Simulation summary

SiO2 on the polar faces of 4H-SiC, Si atom (bonded to 3 O at 1.64 to 1.67 Å and 1 Si at 2.63 Å; 1.3 Å from the defect's centre; 3.6 Å into the amorphous SiO2 from the interface at the C face (000-1) of 4H-SiC) at an O vacancy (charge 0; 2.5 Å into the amorphous SiO2 from the interface at the C face (000-1) of 4H-SiC) in a stack by PBEsol ΔSCF on HSE06 geometries (remark: atoms' shifts narrowly missed their lab check; one small model of the interface; the frozen core made Si's shifts 12% too large in test molecules) → Si 2p BE shift vs. the same atom without the defect -0.81 eV, initial-state contribution to the Si 2p core-level shift relative to the same atom without the defect 0.00 eV, core-hole screening contribution to the Si 2p shift with respect to the same atom in the absence of the defect -0.81 eV
HfO$_2$ on (001)-oriented Si, Si atom (bonded to 1 O at 1.70 Å and 2 Si at 2.41 to 2.43 Å; 3.9 Å from the defect's centre; 0.3 Å into the Si from the interface) at an O vacancy with added H (charge +1; 1.7 Å into the amorphous HfO2 from the interface) in a stack by PBEsol ΔSCF on HSE06 geometries (remark: atoms' shifts narrowly missed their lab check; one small model of the interface; atoms move off their sites; the passivant doesn't stay bonded at the defect; the frozen core made Si's shifts 12% too large in test molecules) → Si 2p BE shift vs. the same atom without the defect -0.54 eV, initial-state contribution to the Si 2p core-level shift relative to the same atom without the defect -0.08 eV, core-hole screening contribution to the Si 2p shift with respect to the same atom in the absence of the defect -0.46 eV